GGA-PBEsol predicts that Pb6STe5(10-10) surface (P-3m1) (11.7 Å slab) has an ionisation energy of 4.6 eV.
r²SCAN predicts that a neutral Si vacancy in Ta2SiGe (Pmm2) (32-atom cell) has an avg. 1NN radial relaxation around the defect (+ outward, − inward) of -0.064 Å and a maximum atomic displacement in the host lattice of 0.372 Å.
HISS gives a neutral O vacancy defect (site 2 of 4) in Mg6CdZnO8 (C2/m) (periodic cell with 32 atoms) a theoretical largest spacing between adjacent energy levels near the Fermi level of 3.304 eV and a theoretical E_LUMO − E_HOMO of 3.304 eV.
HSE predicts that Mo4Rh5Zn(110) surface (P4/mmm) (3.9 Å slab) has a density of states N(E) averaged over approximately EF ± 0.2 eV of 0.753 states/eV per atom.
HISS gives Au4Ga3Sb3 (P3m1) a density of states N(E) averaged over approximately EF ± 0.4 eV of 0.277 states/eV per atom.
TPSS gives PdPtNi6B4 (Amm2) a density of states N(E) averaged over approximately EF ± 0.4 eV of 0.600 states/eV per atom.
BEEF-vdW predicts that Se substituting for I (3-fold site) in SrIn2I4 (C2/m) (1 in 20) has a theoretical largest spacing between adjacent energy levels near the Fermi level of 2.088 eV and a theoretical E_LUMO − E_HOMO of 0.125 eV.
HSE gives A15 Mo3Ge a density of states N(E) averaged over approximately EF ± 0.4 eV of 0.399 states/eV per atom.
HSE gives Ta8Nb2C7S (Cm) (closely spaced dopants) (remark: doubtful: it includes the strain energy of another functional's geometry) a pair interaction energy (negative = attractive) of -0.606 eV.
WC predicts that Mg4La2AuAg (Amm2) has a density of states N(E) averaged over approximately EF ± 0.2 eV of 0.651 states/eV per atom.
PET-MAD-S 1.6 (machine-learned potential) gives Bi incorporated on the In sublattice (next to 2 In and 10 Sr) in Sr7In3O2 (P2/m) (1-in-6 replacement) a substitutional energy of -1.0 eV.
GGA-PBEsol gives neutral interstitial I in Cs4ClI3 (Cmmm) (32-atom supercell, referenced to the pure elements) (remark: doubtful: the cell, or its vacuum, may be too small for this result) an E_f of 0.3 eV.
HISS gives GaAl4AsSb4 (R3m) a theoretical E_gap of 0.6 eV.
GGA-PBEsol gives Ga incorporated on the Si sublattice (next to 6 Cr and 4 Si) in Cr3Si4 (I4/mmm) (1-in-20 replacement) a density of states N(E) averaged over approximately EF ± 0.4 eV of 0.380 states/eV per atom.
HSE gives Rb2RuCl5Br(100) surface (I4mm) (10.6 Å slab) an ionisation energy of 7.1 eV.
LDA gives CrRh3(111) surface (Pm-3m) (4.3 Å slab) a spin polarization ratio near the Fermi energy of 36.58 % and a maximum local spin moment of 2.091 μB.